First-principles data

With DFT (r2SCAN), we obtain for NaRh₃B (sodium rhodium boride) [P6/mmm, hexagonal] a mass density of 8.203 g/cm^3, a nearest-neighbor distance averaged over all atoms of 2.236 Å, an a of 5.440 Å, a c lattice constant of 5.411 Å and a mean distance between the rhodium site and the 2 closest atoms of 2.119 Å.